Calculated properties

formula & space group & case & functional & result \\
\hline
tetragonal NbRh$_8$ & I4/mmm & (110) surface, 11.4 Å film & HSE06 hybrid DFT & theoretical energy band gap 0.00 eV \\
trigonal Y$_2$ScN$_3$ & P$\bar{3}$m1 & (11$\bar{2}$0) surface, 10.0 Å film & HSE06 hybrid DFT & VBM depth below vacuum 3.47 eV \\
scheelite-type LuVO$_4$ & - & - & r2SCAN+rVV10 & formation energy from the elements -3.29 eV per atom \\
Zr4Sb2AsP & P-3m1 & neutral Zr vacancy (3-fold site), 32-atom cell, from the pure elements & r2SCAN meta-GGA & ΔE$_f$ 3.75 eV \\